Formula & Space group & System & Functional & Remark & Result & experiment \\
\hline
2H-AlN & - & Gd atom occupying an Al lattice site, optimal growth conditions for doping, Gd at -2.62 eV and Al at -2.23 eV on a chemical-potential scale where the pure elements are 0 & r²SCAN with HSE06 band edges + a polaron self-interaction correction & not converged with the cell's size; the guest's 4f shell is frozen; not checked against measurements & defect formation energy of the +1 charge state for E_F at the valence band edge 1.77 eV & - \\
β-Si3N4(0001) with surface densities of 6.0 nm⁻² for NH2 and 6.0 nm⁻² for NH & - & band of the Si-N stretch of NH2 bonded to Si (mixed with the motion of the slab's own bonds; one mode per cell) at the reacting site after the step N-H* + Hf(NMe2)4 → N-Hf(NMe2)3* + HNMe2, A_cell = 1.5 nm² & r²SCAN+rVV10 & the product may have lower forms & average interatomic distance in the bonds that stretch 1.712 Å; axial component of the bond's Cartesian interatomic force constant 21.7 eV/Å²; relative contribution of the named vibration to the band 52 % & - \\
single Si adatom on bare C54-TiSi2(001) & - & - & r²SCAN+rVV10 & this method missed its lab check on barriers; the thin slab distorts; the surface is metastable, as it has a lower form & activation energy for adatom hopping along the easiest direction 1.089 eV; hopping diffusion barrier E_hop along the next-easiest direction after the easiest 1.270 eV & - \\
gas-phase DEA process e⁻ + Y(OH) → Y + OH⁻ & - & - & ωB97M-V//ωB97X-D3(BJ) & not checked against measurements; an atom's spin-orbit lowering may be too small & minimum energy thermochemically required for the reaction at 0 K 3.87 eV & - \\
gaseous SO3 & - & name: sulfur trioxide & CCSD(T)//ωB97X-D3(BJ) & - & vertical ionisation energy (VIE) 12.89 eV; AEA 2.18 eV & - \\
a-C:H (36 at.% H, C96H54) & - & one H2O molecule, at one cell's bottleneck, in a ring of 21 C atoms, centred 1.31 Å from the nearest atom of the undisturbed glass, closest contact H to C 1.73 Å, at the transition state & r²SCAN+rVV10 & the glass is a bond-switching model; for the intact gas, which may also react with the glass & largest harmonic wavenumber of the guest species with the host immobilized 3720 cm^-1; harmonic wavenumber ν̃ of the 2nd highest guest mode in a rigid glass matrix 3620 cm^-1; 3rd highest harmonic vibrational wavenumber of the guest in the rigid glass 1560 cm^-1; 4th highest harmonic vibrational wavenumber of the guest in the rigid glass 510 cm^-1; 5th highest harmonic vibrational wavenumber of the guest in the rigid glass 440 cm^-1; 6th highest harmonic vibrational wavenumber of the guest in the rigid glass 320 cm^-1 & - \\
defect complex of an oxygen vacancy and an added fluorine atom near the a-Al2O3/a-In3GaZn2O8 heterointerface & - & distance from interface 1 into the amorphous In3GaZn2O8: 2.6 Å & DFT-HSE06 & one site in one model; the defect moves or rebonds away from this site; a lower structure may be missing; not checked against measurements & passivation energy with respect to molecular F2 for E_F at midgap of amorphous In3GaZn2O8 (exothermic < 0) -3.31 eV; passivation reaction energy at the midgap Fermi level of amorphous In3GaZn2O8, HF consumed and 1/2 H2 formed (negative if exothermic) -0.41 eV & - \\
gas-phase dissociation MoCp2(NH2)2⁻ → MoCp(NH2)2⁻ + Cp & - & - & ωB97M-V//ωB97X-D3(BJ) & not checked against measurements; a ground state's spin is unsure & dissociation energy (T = 0 K) 2.36 eV & - \\
amorphous In-Ga-Zn oxide (In:Ga:Zn = 2:1:1) & - & In atom (bonded to 5 O; to 6 O without the defect; 2.39 Å from the defect) at an O vacancy (charge 0; the missing O was bonded to 2 In, 1 Ga and 1 Zn; nearest metals Zn at 1.4 Å, In at 2.3 Å, In at 2.4 Å, Ga at 2.4 Å and Zn at 3.5 Å) & LAK on r²SCAN geometries & such values missed their lab check, which had only other elements; a learned potential made the glass; it may ionize in a larger cell & ¹¹⁵In quadrupolar coupling constant C_Q 151 MHz & - \\
surface reaction cyclo[CH(SiI3)CHCHCHCH]* → (C5H5)* + SiI3* over the Si-terminated (10-12) plane of TaSi2 & - & - & RPBE//rev-vdW-DF2 & not checked against measurements & ΔE of reaction with adsorbates at infinite separation -0.50 eV & - \\
gaseous SiH2(tBu) & - & name: (tert-butyl)dihydridosilicon & ωB97M-V//ωB97X-D3(BJ) & - & Si 3p character of the excess-electron orbital in the relaxed anion 71 %; Si 3s character of the excess-electron orbital in the relaxed anion 17 %; H 1s character of the excess-electron orbital in the relaxed anion 6 %; C 2p character of the excess-electron orbital in the relaxed anion 4 %; RMS orbital radius of the additional electron in the relaxed negative ion 1.9 Å & - \\
process e⁻ + NH2Br → NHBr⁻ + H (DEA, gas phase, product anion as loosely associated fragments) & - & - & CCSD(T)//ωB97X-D3(BJ) & not checked against measurements & minimum energy thermochemically required for the reaction at 0 K 2.32 eV & - \\
gas-phase bond fission of BiCl3 yielding BiCl2 + Cl & - & - & B2GP-PLYP-D3(BJ)//ωB97X-D3(BJ) & not checked against measurements & bond dissociation energy (BDE) at 0 K 3.05 eV & - \\
diamond cubic Si & Fd-3m & substitutional S impurity paired with a substitutional C impurity, charge +1, spin 1/2, about C3v symmetry, nucleus: S with 3 Si at 2.30 to 2.31 Å, part of the defect, 3.21 Å from the atom with the most spin & DFT-HSE06 & sensitive to the k-mesh; the isotropic part lacks core polarization & A_iso(³³S) 27.2 MHz; ³³S axial hyperfine coupling constant b (where A∥ = a + 2b) 1.31 MHz & - \\
zinc-blende Si0.5Ge0.5 & - & Si-site vacancy paired with a B atom occupying a Ge lattice site, an ordered alloy, charge -1, spin 1, about C3v symmetry, nucleus: Si with 4 Ge at 2.40 to 2.41 Å, 6.17 Å from the atom with the most spin, mean of 3 alike & r²SCAN on HSE06 geometries & the ground state is unsure & local spin population from Voronoi analysis 0.012 electrons & - \\
zinc-blende GaAs & F-43m & Cl on As's site, charge +1, spin 1/2, about C3v symmetry, nucleus: As with 4 Ga at 2.44 to 2.46 Å, 2.46 Å from the atom with the most spin, mean of 3 alike & PBEsol on HSE06 geometries & this charge is never the stable one; the isotropic part lacks core polarization; in a test radical the isotropic part was over 25% off the all-electron value & isotropic hyperfine coupling to arsenic-75 87.4 MHz; ⁷⁵As anisotropic HFCC (A∥ − A_iso)/2 11.4 MHz & - \\
bare TiN(100) slab & - & reaction WCl5 → WCl4* + Cl* at a full inhibitor layer of aniline (bound by aniline → C6H6N* + ½ H2; 4.5 per nm²), in-plane cell area 1.78 nm², pressure of the gas 10 Pa & transition-state theory on optB88-vdW//r²SCAN+rVV10 & not checked against measurements; from a constrained structure, not a true saddle; its electronic state is in doubt; the adsorbed precursor is ionized, so this holds only at about one per cell; the top may be a constrained point on the way into the layer; with estimated vibrations & log k (base 10, k in s⁻¹) for the surface reaction from the adsorbed state at 400 °C 0.8 & - \\
wurtzite GaN & P63mc & Cd on Ga's site, net spin 1 μB at charge 0 and 0 μB at charge -1 & DFT-r2SCAN & this method missed its lab check & (0/-1) acceptor level above the valence band 0.23 eV; (0/-1) acceptor level below the conduction band 2.13 eV & GaN (P63mc): defect level above the valence band 550 meV (for Cd, acceptor on Ga site, low concentration), defect level above the valence band 0.5 eV (for Cd, deep acceptor, approximate value, photoluminescence) \\
MoOF3* on Mo(111) & - & - & optB88-vdW//rev-vdW-DF2 & the same calculation in rev-vdW-DF2 missed its lab check on binding energies; some starts fell apart, so it may be short-lived & Gibbs adsorption energy within the harmonic approximation at 200 °C and 10 Pa -4.08 eV; Gibbs adsorption energy within the harmonic approximation at 300 °C and 10 Pa -3.77 eV; Gibbs adsorption energy within the harmonic approximation at 400 °C and 10 Pa -3.46 eV & - \\
NiCp2/purge/SiH2I2/purge sequence for thermal NiSi2 ALD on NiSi2(111) with Si termination & - & doses: 10 Pa for 2 s then 100 Pa for 10 s, with 5 s purges & a mean-field microkinetic model on RPBE//rev-vdW-DF2 (worse than guessing on published processes) & this model missed its lab check; growth from the precursor alone may be false; the model has no sink for the precursor's carbon, so any that stays limits growth; some by-products' volatility is assumed; no growth of NiSi2; that may be false, as this functional puts deposition too far uphill & net growth per cycle (GPC) of Ni at 100 °C 0.00 atoms/nm²; net growth per cycle (GPC) of Si at 100 °C 0.00 atoms/nm²; net growth per cycle (GPC) of Ni at 200 °C 0.00 atoms/nm²; net growth per cycle (GPC) of Si at 200 °C 0.00 atoms/nm²; net growth per cycle (GPC) of Ni at 300 °C 0.00 atoms/nm²; net growth per cycle (GPC) of Si at 300 °C 0.00 atoms/nm² & - \\
bixbyite In2O3 & Ia-3 & S atom occupying an O lattice site, 1 × 10²⁰ neutral defects per cubic centimeter & r²SCAN + T-matrix and Boltzmann transport & this method missed its lab check & relative reduction in κ_ph (300 K) 10 %; added lattice thermal resistivity Δ(1/κ_L) at 300 K 8.3 m K/kW & - \\
isolated Rh adatom on the clean (010) surface of NiSi (space group Pnma, shortest axis b) & - & - & rev-vdW-DF2 & the same calculation in r2SCAN+rVV10 missed its lab check on barriers; probably depends on the cell's size; the thin slab distorts; the surface is metastable, as it has a lower form & activation energy for adatom hopping along the easiest direction 1.222 eV & - \\
isolated neutral Ne–W atom pair & - & most stable electronic state found & scalar-relativistic r²SCAN & - & energy of the highest occupied orbital at an internuclear distance of 1.2 Å -3.17 eV; energy of the highest occupied orbital at an internuclear distance of 1.3 Å -3.43 eV; energy of the highest occupied orbital at an internuclear distance of 1.4 Å -3.87 eV; energy of the highest occupied orbital at an internuclear distance of 1.5 Å -4.03 eV; energy of the highest occupied orbital at an internuclear distance of 1.6 Å -4.01 eV; energy of the highest occupied orbital at an internuclear distance of 1.8 Å -4.04 eV & - \\
surface reaction cyclo[C(CH2CH3)CH2CH2CH2CH2](ads) → cyclo[C(CH2CH3)CH2CH2CH2CH](ads) + H(ads) on Ir(111) & - & - & rev-vdW-DF2 & - & C–H distance in the transition state, breaking bond 1.41 Å; modulus of the imaginary harmonic frequency of the transition structure on a rigid slab 542 cm^-1; net atomic Bader charges summed over the adsorbate in the transition state 0.04 e; ΔZPE‡ (forward) -0.12 eV & - \\